Simulation summary

* Na11Ca2Sc2As3 [P-3m1, trigonal], spin-orbit: if heavy: r²SCAN phonon-limited resistivity at 300 K along the best direction in r2SCAN, with any correction for spin-orbit coupling 5.79 μΩ cm, ratio of the highest to the lowest resistivity by direction in r2SCAN, with any correction for spin-orbit coupling 57.58, phonon-limited resistivity at 77 K by Ziman's formula in r2SCAN, with any correction for spin-orbit coupling 1.68 μΩ cm, rise of the phonon-limited resistivity with temperature at 300 K in r2SCAN, with any correction for spin-orbit coupling 0.348 % per K, Drude lifetime of the electrons at 300 K 33.2 fs, plasma energy in r2SCAN 4.14 eV
* Co3Be13Al2 [I-4m2, tetragonal], spin-orbit: if heavy: r²SCAN phonon-limited resistivity at 300 K along the best direction in r2SCAN, with any correction for spin-orbit coupling 18.86 μΩ cm, ratio of the highest to the lowest resistivity by direction in r2SCAN, with any correction for spin-orbit coupling 1.17, phonon-limited resistivity at 77 K by Ziman's formula in r2SCAN, with any correction for spin-orbit coupling 0.79 μΩ cm, rise of the phonon-limited resistivity with temperature at 300 K 0.520 % per K, Drude lifetime of the electrons at 300 K in r2SCAN, with any correction for spin-orbit coupling 25.4 fs, plasma energy in r2SCAN, with any correction for spin-orbit coupling 3.12 eV
* ScMgAl2 [P42/mmc]: r²SCAN phonon-limited resistivity at 300 K along the best direction in r2SCAN, with any correction for spin-orbit coupling 9.37 μΩ cm, product of density and phonon-limited resistivity at 300 K 27.8 μΩ cm g/cm³
* Mg4RhCu [I422, tetragonal], spin-orbit: if heavy: r²SCAN phonon-limited resistivity at 300 K along the best direction in r2SCAN, with any correction for spin-orbit coupling 13.65 μΩ cm, ratio of the highest to the lowest resistivity by direction in r2SCAN, with any correction for spin-orbit coupling 1.50, phonon-limited resistivity at 77 K by Ziman's formula in r2SCAN, with any correction for spin-orbit coupling 2.37 μΩ cm, rise of the phonon-limited resistivity with temperature at 300 K in r2SCAN, with any correction for spin-orbit coupling 0.366 % per K, Drude lifetime of the electrons at 300 K 31.2 fs, plasma energy in r2SCAN 3.19 eV
* Ni3Ga2Ge [P6/mmm, hexagonal], spin-orbit: if heavy: r²SCAN phonon-limited resistivity at 300 K along the best direction in r2SCAN, with any correction for spin-orbit coupling 4.77 μΩ cm, ratio of the highest to the lowest resistivity by direction in r2SCAN, with any correction for spin-orbit coupling 4.46, phonon-limited resistivity at 77 K by Ziman's formula in r2SCAN, with any correction for spin-orbit coupling 1.49 μΩ cm, rise of the phonon-limited resistivity with temperature at 300 K in r2SCAN, with any correction for spin-orbit coupling 0.366 % per K, Drude lifetime of the electrons at 300 K in r2SCAN, with any correction for spin-orbit coupling 16.4 fs, plasma energy in r2SCAN, with any correction for spin-orbit coupling 5.50 eV
* Ba3Nb4O12 [Im-3m], spin-orbit: if heavy: r²SCAN phonon-limited resistivity at 300 K along the best direction in r2SCAN, with any correction for spin-orbit coupling 18.99 μΩ cm, ratio of the highest to the lowest resistivity by direction in r2SCAN, with any correction for spin-orbit coupling 1.00, phonon-limited resistivity at 77 K by Ziman's formula 0.89 μΩ cm, rise of the phonon-limited resistivity with temperature at 300 K in r2SCAN, with any correction for spin-orbit coupling 0.494 % per K, Drude lifetime of the electrons at 300 K in r2SCAN, with any correction for spin-orbit coupling 19.9 fs, plasma energy in r2SCAN, with any correction for spin-orbit coupling 3.60 eV
* Y5Si3 [P63/mcm, hexagonal]: r²SCAN phonon-limited resistivity at 300 K along the best direction in r2SCAN, with any correction for spin-orbit coupling 128.56 μΩ cm
* Nb2N [P-3m1], spin-orbit: if heavy: r²SCAN phonon-limited resistivity at 300 K along the best direction in r2SCAN, with any correction for spin-orbit coupling 14.88 μΩ cm, ratio of the highest to the lowest resistivity by direction in r2SCAN, with any correction for spin-orbit coupling 1.29, phonon-limited resistivity at 77 K by Ziman's formula in r2SCAN, with any correction for spin-orbit coupling 1.89 μΩ cm, rise of the phonon-limited resistivity with temperature at 300 K in r2SCAN, with any correction for spin-orbit coupling 0.410 % per K, Drude lifetime of the electrons at 300 K in r2SCAN, with any correction for spin-orbit coupling 8.0 fs, plasma energy in r2SCAN, with any correction for spin-orbit coupling 5.90 eV
* ZrTiInC [P63mc], spin-orbit: if heavy: r²SCAN phonon-limited resistivity at 300 K along the best direction in r2SCAN, with any correction for spin-orbit coupling 10.25 μΩ cm, ratio of the highest to the lowest resistivity by direction in r2SCAN, with any correction for spin-orbit coupling 7.31, phonon-limited resistivity at 77 K by Ziman's formula in r2SCAN, with any correction for spin-orbit coupling 1.57 μΩ cm, rise of the phonon-limited resistivity with temperature at 300 K in r2SCAN, with any correction for spin-orbit coupling 0.411 % per K, Drude lifetime of the electrons at 300 K in r2SCAN, with any correction for spin-orbit coupling 26.5 fs, plasma energy in r2SCAN, with any correction for spin-orbit coupling 3.58 eV
* NbBeB [P63/mmc, hexagonal], spin-orbit: if heavy: r²SCAN phonon-limited resistivity at 300 K along the best direction in r2SCAN, with any correction for spin-orbit coupling 11.62 μΩ cm, ratio of the highest to the lowest resistivity by direction in r2SCAN, with any correction for spin-orbit coupling 1.00, phonon-limited resistivity at 77 K by Ziman's formula 0.79 μΩ cm, rise of the phonon-limited resistivity with temperature at 300 K in r2SCAN, with any correction for spin-orbit coupling 0.482 % per K, Drude lifetime of the electrons at 300 K in r2SCAN, with any correction for spin-orbit coupling 49.1 fs, plasma energy in r2SCAN, with any correction for spin-orbit coupling 2.93 eV
* Y2CoAl8 [P4/mmm], spin-orbit: if heavy: r²SCAN phonon-limited resistivity at 300 K along the best direction in r2SCAN, with any correction for spin-orbit coupling 9.83 μΩ cm, ratio of the highest to the lowest resistivity by direction in r2SCAN, with any correction for spin-orbit coupling 3.62, phonon-limited resistivity at 77 K by Ziman's formula in r2SCAN, with any correction for spin-orbit coupling 1.32 μΩ cm, rise of the phonon-limited resistivity with temperature at 300 K in r2SCAN, with any correction for spin-orbit coupling 0.390 % per K, Drude lifetime of the electrons at 300 K in r2SCAN, with any correction for spin-orbit coupling 18.5 fs, plasma energy in r2SCAN, with any correction for spin-orbit coupling 4.52 eV
* Ti3B4C [R-3m], spin-orbit: if heavy: r²SCAN phonon-limited resistivity at 300 K along the best direction in r2SCAN, with any correction for spin-orbit coupling 6.53 μΩ cm, ratio of the highest to the lowest resistivity by direction in r2SCAN, with any correction for spin-orbit coupling 1.09, phonon-limited resistivity at 77 K by Ziman's formula in r2SCAN, with any correction for spin-orbit coupling 0.17 μΩ cm, rise of the phonon-limited resistivity with temperature at 300 K in r2SCAN, with any correction for spin-orbit coupling 0.556 % per K, Drude lifetime of the electrons at 300 K in r2SCAN, with any correction for spin-orbit coupling 52.8 fs, plasma energy in r2SCAN, with any correction for spin-orbit coupling 3.71 eV
* LiMgAg6 [Fm-3m, cubic], spin-orbit: if heavy: r²SCAN phonon-limited resistivity at 300 K along the best direction in r2SCAN, with any correction for spin-orbit coupling 3.41 μΩ cm, ratio of the highest to the lowest resistivity by direction in r2SCAN, with any correction for spin-orbit coupling 1.00, phonon-limited resistivity at 77 K by Ziman's formula in r2SCAN, with any correction for spin-orbit coupling 0.62 μΩ cm, rise of the phonon-limited resistivity with temperature at 300 K in r2SCAN, with any correction for spin-orbit coupling 0.356 % per K, Drude lifetime of the electrons at 300 K 21.5 fs, plasma energy in r2SCAN 8.18 eV
* Sc2ZrN3 [Immm, orthorhombic], spin-orbit: if heavy: r²SCAN phonon-limited resistivity at 300 K along the best direction in r2SCAN, with any correction for spin-orbit coupling 10.44 μΩ cm, ratio of the highest to the lowest resistivity by direction in r2SCAN, with any correction for spin-orbit coupling 1.13, phonon-limited resistivity at 77 K by Ziman's formula 0.42 μΩ cm, rise of the phonon-limited resistivity with temperature at 300 K in r2SCAN, with any correction for spin-orbit coupling 0.514 % per K, Drude lifetime of the electrons at 300 K in r2SCAN, with any correction for spin-orbit coupling 13.8 fs, plasma energy in r2SCAN, with any correction for spin-orbit coupling 5.62 eV
* ScTi2B6 [P6/mmm, hexagonal], spin-orbit: if heavy: r²SCAN phonon-limited resistivity at 300 K along the best direction in r2SCAN, with any correction for spin-orbit coupling 6.73 μΩ cm, ratio of the highest to the lowest resistivity by direction in r2SCAN, with any correction for spin-orbit coupling 1.87, phonon-limited resistivity at 77 K by Ziman's formula in r2SCAN, with any correction for spin-orbit coupling 0.18 μΩ cm, rise of the phonon-limited resistivity with temperature at 300 K in r2SCAN, with any correction for spin-orbit coupling 0.556 % per K, Drude lifetime of the electrons at 300 K in r2SCAN, with any correction for spin-orbit coupling 32.2 fs, plasma energy in r2SCAN, with any correction for spin-orbit coupling 4.37 eV
* Ni2Cu5Be [P4/mmm, tetragonal], spin-orbit: if heavy: r²SCAN phonon-limited resistivity at 300 K along the best direction in r2SCAN, with any correction for spin-orbit coupling 3.09 μΩ cm, ratio of the highest to the lowest resistivity by direction in r2SCAN, with any correction for spin-orbit coupling 1.18, phonon-limited resistivity at 77 K by Ziman's formula in r2SCAN, with any correction for spin-orbit coupling 0.40 μΩ cm, rise of the phonon-limited resistivity with temperature at 300 K in r2SCAN, with any correction for spin-orbit coupling 0.385 % per K, Drude lifetime of the electrons at 300 K in r2SCAN, with any correction for spin-orbit coupling 30.4 fs, plasma energy in r2SCAN, with any correction for spin-orbit coupling 7.03 eV